Li8Cd4InSn2SbTe16 (Pm) by r²SCAN → calculated band gap 0.43 eV
Mg₄Hf₂C (P-3m1), (0001) surface by r²SCAN → work function Φ 3.98 eV
double perovskite LiLa₂NbO₆ by r²SCAN → magnetization M 0.00 Bohr magnetons per atom
Ba3InN3 (P63/m) by HSE → calculated band gap 1.05 eV
YBi(BO3)2 (Pmn21) by HSE → calculated lowest direct bandgap 4.89 eV, calculated energy gap including spin-orbit interaction 3.88 eV
NiPt2 (P-3m1) by r²SCAN → density 17.56 g/cm3, ΔE vs. competing phases 38 meV atom⁻¹, E_coh 5.44 eV per atom, N(EF) 0.65 per eV per atom
Mn₂GaB₂ (Cmmm) by r²SCAN → calculated band gap 0.00 eV
GaBAs2 (I-42d) by HSE06 with spin-orbit coupling → difference between the direct and fundamental band gaps (HSE06+SOC) 0.14 eV, HSE06 band gap reduction due to spin-orbit coupling 0.11 eV
Th₂FeIr₅B₂ (P4/mbm), (201) surface by r²SCAN → work function Φ 3.42 eV
LuCoGeO₅ (Pbam) by r²SCAN → magnetization M 0.00 Bohr magnetons per atom
Li6MgO4 (Cmcm) by r²SCAN → magnetization M 0.00 Bohr magnetons per atom
Ti₂BO (I4₁/amd) by r²SCAN → ΔEf -1.83 eV per atom